Computed values

r2SCAN gives orthorhombic MgGaCrS₄ in Imma an energy above hull of 60 meV/atom, a cohesive energy of 3.94 eV/atom and a density of 3.39 g/cm³.